First-principles data

We ran r2SCAN+rVV10 on Rb8I4Br3Cl (R-3m) and found that its phonon cutoff frequency is 128 1/cm, its maximum longitudinal phonon frequency at the Gamma point is 128 1/cm, its mean vibrational frequency is 70 1/cm, its Debye temperature from the mean phonon frequency is 134 K, its largest frequency gap in the phonon band structure is 0 1/cm and its ZPE is 13.0 meV per atom.